Computed values

Compound & Space group & Case & Functional & Remark & Result \\
\hline
AgPdSn$_2$ & P4/mmm, #123 & - & BLYP & - & cell volume per atom 23.2 Å^3/atom \\
CoSe & P63/mmc & - & DFT (PBEsol) & - & electronic DOS in a window of about ±0.2 eV centered on the Fermi energy 0.910 states/eV per atom; polarization-averaged intraband plasma energy 5.285 eV; Drude ħω_p (ab-plane component) 4.679 eV; free-carrier plasma energy in the c direction 6.326 eV; ρ$_{0λ}$ averaged over transport directions 7.767 10⁻¹⁶ Ω m²; ρλ perpendicular to the c-axis 9.395 10⁻¹⁶ Ω m² \\
Sc$_4$P$_3$Se & I4/mmm, #139 & - & r2SCAN meta-GGA & - & cell volume per atom 19.1 Å^3/atom \\
Ca$_2$Au$_2$PSb & P3m1, #156 & under 4 GPa & r2SCAN meta-GGA & - & unit cell dimension a 4.430 Å; lattice parameter c 7.688 Å; density ρ 7.966 g/cm³; average nearest-neighbour interatomic distance 2.747 Å; shortest P–neighbor distance in the first coordination shell 2.567 Å; d$_{max}$ from P to its first coordination shell 2.567 Å \\
NbMoCu2Al4 & P-4m2 & - & PET-OMat-S (machine-learned potential) & - & single-crystal elastic constant C44 69.26 GPa; Poisson's ratio (Voigt–Reuss–Hill average) 0.331 \\
CsRbSn$_2$O$_3$ & R$\bar{3}$m, #166 & (10$\bar{1}$0) in-plane biaxial strain of -2.4%, no out-of-plane cell relaxation & DFT-LDA & without LO-TO splitting & highest-frequency Γ mode without LO–TO splitting 694 1/cm \\
Ta3Nb2CN4 & P-6m2 & - & WC & - & electronic DOS in a window of about ±0.2 eV centered on the Fermi energy 0.302 states/eV per atom \\
GeSi10C & P3m1 & -3% biaxial strain in the (0001) plane, other dimensions held & GFN1-xTB (tight binding) & - & calculated bandgap 0.00 eV \\
PbSnO$_3$ & R$\bar{3}$, #148 & - & r2SCAN meta-GGA & - & average nearest-neighbour interatomic distance 2.112 Å; unit cell dimension a 5.448 Å; ⟨d⟩ from the Pb site to its 6 NNs 2.959 Å \\
BaCuAs & P$\bar{6}$m2, #187 & - & r2SCAN meta-GGA & doubtful: the gap is so narrow that the bands may be inverted & hole conductivity effective mass (directional harmonic mean) 0.210 mₑ \\
CaMgAgLa & F-43m & - & DFT (PBEsol) & - & unit cell dimension a 7.587 Å; density ρ 4.732 g/cm³; average nearest-neighbour interatomic distance 3.285 Å \\
Ga$_2$AlNP$_2$ & I$\bar{4}$m2, #119 & (001) in-plane biaxial strain of -3.6%, no out-of-plane cell relaxation & DFT (PBEsol) & - & strain energy 36.85 meV atom⁻¹; direction-averaged in-plane stress σ$_{ip}$ (positive for tension) -10.10 GPa \\